When tetragonal Ca3BiTe4 (space group I4/mmm, #139) is calculated with r²SCAN+rVV10, the occupied Te 5p band center relative to the Fermi level is -3.59 eV. When hexagonal PdIn2Ga3 (space group P63/mmc, #194) is calculated with r2SCAN, the Pd-4d N(E_F) per eV per Pd atom is 0.19, the In-5s N(E_F) per eV per In atom is 0.16, the In-5p N(E_F) per eV per In atom is 0.18, the Ga-4s N(E_F) per eV per Ga atom is 0.10 and the Ga-4p N(E_F) per eV per Ga atom is 0.23. When SrFe2AmO6 (space group Pmn21) is calculated with r²SCAN+U, the μ_0M is 0.49 T. We ran r²SCAN+rVV10 on RhAuBi6 (space group C2/m) and found that its ρ × λ (worst axis) is 28.1 ×10⁻¹⁶ Ω m².